Calculated properties

gaseous PdS, name: palladium monosulfide by ωB97M-V//ωB97X-D3(BJ) => Pd 4d contribution to the hole orbital after ionisation without geometry relaxation 49 %, S 3p contribution to the hole orbital after ionisation without geometry relaxation 37 %, Pd 5s contribution to the hole orbital after ionisation without geometry relaxation 7 %, weight of the vertical-ionisation hole orbital outside the span of the occupied free-atom shells 7 %, rms radius of the hole orbital for vertical ionization 1.6 Å
SrTiO3 perovskite, (111) epilayer with 0% biaxial strain, sp. gr. P-1, pseudocubic a ≤ b ≤ c by LDA (remark: not checked against measurements) => a 3.847 Å, length of lattice vector b 3.848 Å, c lattice parameter 3.867 Å, volume per formula unit 57.26 Å^3, average inter-octahedral bond angle at the shared anions 171.3 °, largest deviation of α, β or γ from 90° 0.2 °
Si(110):H, one H on each top Si atom, after substituting Cl for 0.8 H per nm², surface unit cell of 1.25 nm² by r²SCAN+rVV10 (remark: from a provisional projection) => mean ICOHP per Cl–Si bond, added Cl with 1 Si neighbours -6.68 eV, mean ICOBI per Cl–Si bond, added Cl with 1 Si neighbours 0.85
4H-SiC, v_Si-Ti_Si pair, 4H polytype, charge -3, spin 1/2, on the hexagonal site of Si and the quasi-cubic site of Si, about C1 symmetry, nucleus: C with 3 Si at 1.80 to 1.82 Å, 3.37 Å from the atom with the most spin by HSE06 (remark: rough, as it's sensitive to the k-mesh) => principal ¹³C hyperfine coupling constant of smallest magnitude 8.74 MHz, ¹³C hyperfine principal value A2 (intermediate in magnitude) 8.80 MHz, largest-magnitude principal component of the carbon-13 HFC tensor 26.1 MHz, part of the ¹³C hyperfine constant a_iso due to core-electron spin polarization -6.23 MHz
NH3 binding to [Ru(H2O)6]²⁺ in water (giving [Ru(NH3)(H2O)5]²⁺ + H2O) by ωB97M-V/SMD//B3LYP-D4 with 12 explicit outer waters (remark: this method missed its lab check; the method's mean absolute error on like measurements is 1.8 log units; a structure keeps a stray imaginary mode) => binding constant expressed as log10 K at 25 °C 9.1, ΔG° of reaction at 25 °C -51.8 kJ/mol
SiHF3* dissociation to SiHF2* + F* at the (111) surface of rhodium by RPBE//rev-vdW-DF2 (remark: it probably has a faster way to split; DFT didn't follow the whole path) => saddle-point energy with respect to the gaseous reactant 1.36 eV
HfO2 (amorphous, initially bare) after 2-for-1 substitution of Br for O at 5.0 O sites per square nanometer, reaction O(surface) + Br2(g) → 2 Br(surface) + 1/2 O2(g), surface unit cell of 1.20 nm² by rev-vdW-DF2//r²SCAN+rVV10 (remark: not checked against measurements; a rebuilt layer, which a real surface needn't reach; one patch of a glass that a learned potential made) => mean energy of reaction for building up this coverage from zero 0.40 eV
gas-phase reaction OsCp2 + HF → OsCpF + CpH by transition-state theory on PBE0-D3(BJ) (remark: not checked against measurements; the saddle lies below the separated products; the barrier from the reactants' complex may be much higher) => log10 of the reaction frequency per molecule (s⁻¹) in 100 Pa of co-reactant at 200 °C -18.2, log10 of the reaction frequency per molecule (s⁻¹) in 100 Pa of co-reactant at 300 °C -13.4, log10 of the reaction frequency per molecule (s⁻¹) in 100 Pa of co-reactant at 400 °C -10.7
gaseous BH2(NHMe)⁺, doublet, cation of: (methylamino)borane by ωB97X-D3(BJ) => center-to-ligand B-H separation 1.191 Å, distance between B and N 1.474 Å, θ_H-B-H 126 °, H–B–N valence angle 117 °
dissociative attachment process e + SnH3Br → H + SnH2Br⁻ in the gas phase by r²SCAN-D4//ωB97X-D3(BJ) (remark: not checked against measurements) => reaction threshold energy from thermochemistry at 0 K 0.46 eV
β-Si3N4 [No. 176], H_i-P_Si pair, charge -1, spin 1/2, about C1 symmetry, nucleus: Si with 4 N at 1.72 to 1.74 Å, 2.59 Å from the atom with the most spin by HSE06 (remark: this charge is never the stable one; the isotropic part lacks core polarization) => ²⁹Si isotropic hyperfine coupling constant -15.4 MHz, ²⁹Si dipolar hyperfine coupling T (A∥ = a_iso + 2T) -1.62 MHz
gas-phase reaction Si(CH3)3(N(CH3)2) + cyclo[NHSiH2NHSiH2] → Si(CH3)3(cyclo[NSiH2NHSiH2]) + HN(CH3)2, second reactant: a molecular model of a silazane ring of two Si; surface modeled: silicon nitride by ωB97X-D3(BJ) (remark: a structure keeps a stray imaginary mode) => entropy of activation at 298 K and 1 bar (singlet pathway, from separated reactants) -191.0 J/(mol K), zero-point energy of the singlet transition state relative to the separated reactants 6.9 kJ/mol